Computed values

Formula, Symmetry, Case, Functional, Remark, Result, experiment
cubic DyPdBi, F-43m, -, PBEsol, -, N(E) within ~0.4 eV of E_F 2.017 states/eV per atom; spin polarization around the Fermi energy -88.99 %; largest local spin magnetic moment μ_spin 4.744 μ_B, -
tetragonal Ta4VMn5, P4/mmm, "(101) surface plane, 8.8 Å thick film", r2SCAN+rVV10, -, N(E) within ~0.2 eV of E_F 0.602 states/eV per atom, -
Mg4PdBi, C2/c, "(001) surface, 5.3 Å film", PBEsol, -, N(E) within ~0.2 eV of E_F 0.363 states/eV per atom, -
Ta3Au, P4/mmm, -, LDA+SOC, -, calculated band gap 0.0 eV, "Ta3Au (A15, Pm-3n): band gap = 0 eV (a metal, no gap)"
Tl3ClBr2, Immm, "(100) surface, 11.5 Å film", r2SCAN+rVV10, -, specific surface energy 0.3 J/m2, -
orthorhombic MnWO4, Cmcm, "neutral O self-interstitial, 36-atom cell, chemical potentials of the pure elements", r2SCAN, not the ground state, defect formation energy -0.5 eV, -
Ga2AlPAs2, Imm2, -, PBEsol, -, formation enthalpy -0.4 eV per atom, -
tetragonal Rb2TeBr4I2, I4/m, "(101) surface plane, 12.7 Å thick film", PBEsol, -, VBM depth below vacuum 5.9 eV, -
VRh3, Pm-3m, "(111) surface, 4.3 Å film", r2SCAN, -, average nearest-neighbor distance 2.437 Å; slab thickness between the outermost nuclei 2.104 Å; shortest interatomic distance 2.437 Å, -
GaSF, -, 2D sheet, HSE12s, doubtful, conduction band minimum below the vacuum level 3.2 eV, -
orthorhombic HPbOI, Pnma, -, PBEsol, -, formation enthalpy -1.1 eV per atom, -
Ag2CdGeSe3Te, Cm, "(010) surface, 16.8 Å film", HISS, -, calculated lowest direct bandgap 1.800 eV, -
monoclinic ZrSc2Ir6Co3, C2/m, -, r2SCAN+rVV10, "doubtful: the cells may be in different spin or electronic states, so their differences needn't come from the stated change", "energy of mixing ΔE_mix (reference states: ZrIr2Co and ScIr2Co, both in space group P4/mmm) -7.999 meV/atom", -
orthorhombic Lu12AsPS8, Amm2, -, r2SCAN, -, mass per unit volume 9.123 g cm⁻³; average nearest-neighbor distance 2.655 Å; lattice parameter a 19.29 Å; b lattice parameter 3.755 Å; cell parameter along the c axis 12.37 Å; average nearest-neighbor distance around As (CN = 8) 2.957 Å, -
monoclinic AgPb2ClBr4, C2/m, "Bi substitutional on Pb, 1 in every 6 substituted", PBEsol, doubtful, calculated largest energy gap near the Fermi level 0.922 eV, -
orthorhombic YNiAl3, Pnma, "(001) surface plane, 10.6 Å thick film", r2SCAN, -, average nearest-neighbor distance 2.502 Å; slab thickness between the outermost nuclei 9.885 Å; shortest interatomic distance 2.297 Å, -